r²SCAN+rVV10 gives Sr3MgO (Pm-3m) (remark: the magnetic order is undecided) a magnetic moment of 0.1 μB/atom.
r²SCAN predicts that SmNiH3 (Cmcm) (remark: 4f moments left out) has a magnetic moment of 0.2 μB/atom.
GGA-PBEsol gives YPt3O6 (Cmmm) a magnetic moment of 0.0 μB/atom.
r²SCAN+U predicts that Rh2WO6 (P312) has a magnetic moment of 0.0 μB/atom.
r²SCAN gives BaMo3S6 (Amm2) (remark: the magnetic order is undecided) a magnetic moment of 0.2 μB/atom.
r²SCAN predicts that Hf2TiO6 (I41/a) has a magnetic moment of 0.0 μB/atom.
r²SCAN+rVV10 gives NaLiV2Mo2O12 (R3) a magnetic moment of 0.0 μB/atom.
r²SCAN gives NaAg3Zn2Si2Se8 (P-4) a magnetic moment of 0.0 μB/atom.
r²SCAN predicts that BiSb3 (P21/m) has a magnetic moment of 0.0 μB/atom.
r²SCAN+rVV10 predicts that Ta4N5 (I4/m) has a magnetic moment of 0.0 μB/atom.
r²SCAN gives V4Mo3 (R-3) a magnetic moment of 0.0 μB/atom.
HSE06+D3 gives ordered In0.5Ga0.5Se (P-6m2) a magnetic moment of 0.0 μB/atom.